Computed values

Compound & Case & Functional & Result \\
\hline
gaseous Co(hfac)2(H2O)2 & from the C2/c crystal, 2 f.u. per primitive cell & r2SCAN on an unrelaxed geometry taken from a crystal & ΔE(S = 3/2 → S = 1/2) 53 kJ/mol; ΔE(S = 3/2 → S = 5/2) 236 kJ/mol \\
gaseous Cr(thd)3 & from the crystal with space group C2/c, 4 formula units per primitive cell, hypothetical packing copied from the Sc analogue, an ordered model of a disordered crystal & r2SCAN on geometries relaxed in each spin & ΔE(S = 3/2 → S = 1/2) 107 kJ/mol \\